According to DFT-PBE, a (001) film of ScN (about 9 Å thick, with Al for the outermost Sc) has a CBM depth below vacuum of 4.82 eV.
According to MACE-MPA-0 (machine-learned potential), rhombohedral BaSrHf6O12 (space group R3m) has a heat of formation of -2.98 eV atom⁻¹.
According to PBE+D3(BJ), a sheet of MnBi2Te4 (space group R-3m) (1 layer) has a maximum site-projected spin moment of 4.171 μB.
At the DFT (LDA) level, an atomically thin sheet of monoclinic ThTe2I2 (space group C2/m) (2 monolayers) shows a CBM depth below vacuum of 4.56 eV.
At the PBE+D3(BJ) level, a sheet of SnSSe (space group P-3m1) (2 layers) shows a mean nearest-neighbour distance of 2.642 Å, a thickness excluding van der Waals radii of 8.890 Å and an average interlayer spacing of 5.762 Å.
At the rSCAN level, the (111) cubic C surface (space group Fd-3m) (8.2 Å film with H-terminated surfaces) shows a CBM depth below vacuum of 0.65 eV.
At the rev-vdW-DF2 level, a neutral Ta-on-Nb antisite defect in orthorhombic ordered Ta0.5Nb0.5P (space group Imm2) (vs. pure elements, 36 atoms/cell) (remark: doubtful: it includes the strain energy of another functional's geometry) shows a defect formation enthalpy ΔH_f of 0.08 eV.
At the DFT-r2SCAN level, a N substitutional on O in corundum-type In2O3 (dopant: N, 16.7%) shows a lattice parameter a of 5.578 Å, a lattice constant c of 14.64 Å, an average of the 4 shortest interatomic distances from the doping site of 2.250 Å and a change in cell volume per atom of 1.998 %.
At the DFT (LDA) level, monoclinic Sc2BiSbSe4Te2 (space group Cm) (remark: doubtful: it includes the strain energy of another functional's geometry) shows a heat of formation of -0.98 eV atom⁻¹.
According to DFT-r2SCAN, an atomically thin sheet of monoclinic Sn5ZnO6 (space group Pm) (1 ML) (remark: doubtful: it includes the strain energy of another functional's geometry) has a heat of formation of -1.31 eV atom⁻¹.
At the DFT-PBE level, the (100) tetragonal KMgSb surface (space group P4/nmm) (19.4-Å-thick slab) shows a CBM depth below vacuum of 2.62 eV.
According to PBE+D3(BJ), neutral interstitial S in hexagonal ordered InSe0.5S0.5 (space group P-6m2) (vs. pure elements, 32 atoms/cell) has a defect formation enthalpy ΔH_f of 1.35 eV.